Simulation summary

Within r2SCAN+rVV10, AsH7Si7 [#1] is found to have an average volume per atom of 15.3 Å3/atom.